crystal; space group; case; method; remark; result
3-atom Mn cluster on the bare m-HfO2(-111) surface; -; unreacted adsorbed state; rev-vdW-DF2; the same calculation in r2SCAN+rVV10 missed its lab check; energy of the heaped or upright form less the flat-lying form 0.29 eV
amorphous InGaZnO4 of low density (5.53 g/cm³); -; "O atom (bonded to 1 Ga and 2 Zn; 2.64 Å from the defect) at an O vacancy (charge +2; the missing O was bonded to 1 In, 1 Ga and 2 Zn; nearest metals Ga at 2.4 Å, In at 2.5 Å, Zn at 2.5 Å, Zn at 2.8 Å and Ga at 3.2 Å)"; HSE06 on r²SCAN geometries; "such values missed their lab check; a learned potential made the glass"; quadrupole coupling C_Q of ¹⁷O 5.41 MHz
wurtzite AlN alloyed with Sc at 25% of the cation sites; -; (0001) layer biaxially strained by -2%, one quasi-random Al36Sc12N48 structure, one polar domain; DFT-r2SCAN; not checked against measurements; "piezoelectric constant e33 1.59 C/m²; piezoelectric constant e31 -0.75 C/m²; piezoelectric constant e15 -0.40 C/m²; piezoelectric constant e31,f of a clamped film -1.44 C/m²"
(310)-oriented cubic Al surface; Fm-3m; 15.8 Å thick slab, relaxed (1×1) surface, cleaved between atomic layers 0.63 Å apart, Al atom 1.05 Å below the topmost atom; DFT-r2SCAN; -; "outward displacement from the bulk site 0.09 Å; lateral displacement from the bulk site 0.03 Å; Bader charge 0.08 e; shortest Al-Al distance 2.746 Å"
antipolar orthorhombic (Pbca) ZrO2 doped with 9.38 cat.% Pb, charge-compensated by oxygen vacancies on 4.69% of the O sites; -; fully relaxed, single Zr29Pb3O61 SQS; HSE06 on r²SCAN+rVV10 geometries; not checked against measurements; energy relative to the polar Pca21 phase -0.5 meV per formula unit
gas-phase reaction Rh(allyl)(chd) + H2 → RhH(chd) + propene; -; chd: 1,3-cyclohexadiene; PBE0-D3(BJ); "not checked against measurements; a lower saddle may have been missed; oxidative addition wasn't searched"; "activation enthalpy at 298 K (one step, from separated reactants) 152.7 kJ/mol; activation entropy at 298 K and 1 bar (one step, from separated reactants) -112 J/(mol K)"
Sb-substituted InGaZnO4 (R3m, 11.1% of the In sublattice, 1.4×10²¹ cm⁻³); -; crystalline, Ga and Zn in distinct layers, ordered neutral dopants, lattice constants fixed at pristine r2SCAN values, SOC neglected; LAK on r²SCAN geometries; "not checked against measurements; the conduction band edge is ill-defined"; "shift on doping of the lowest level into which the conduction band edge splits -0.800 eV; spectral weight of the lowest level into which the conduction band edge splits 55 %; shift on doping of the second-lowest level into which the conduction band edge splits 0.759 eV; spectral weight of the second-lowest level into which the conduction band edge splits 43 %"
Σ19(116)[1-10] symmetric tilt GB in bcc Nb; -; -; DFT-PBEsol; the same calculation in r2SCAN missed its lab check; grain boundary energy 1.235 J/m²